r²SCAN+rVV10 run on K5InBr6 (C2/m) finished: band center ε_4p − E_VBM of occupied Br states = -1.95 eV